Computed values

With r²SCAN+rVV10, we obtain for tetragonal (P42/nmc) Hf0.5Zr0.5O2 co-doped with 12.5 at.% Gd and 12.5 at.% Ta (cation basis) (relaxed lattice parameters and positions (zero stress), one Hf12Zr12Gd4Ta4O64 SQS, no configurational averaging) (remark: not checked against measurements; the tetragonal cell is distorted, and is tetragonal only on average) a mean electronic dielectric constant of 4.91.

With HSE06 (partly with r²SCAN force constants) + T-matrix and Boltzmann transport, we obtain for S on O's site in MgO (Fm-3m) (neutral) (remark: the same calculation in r2SCAN missed its lab check) a defect concentration at which κ_latt(300 K) is 10% below its defect-free value of 3.5e+19 per cm³ and a defect concentration at which κ_latt(300 K) is 50% below its defect-free value of 7.2e+20 per cm³.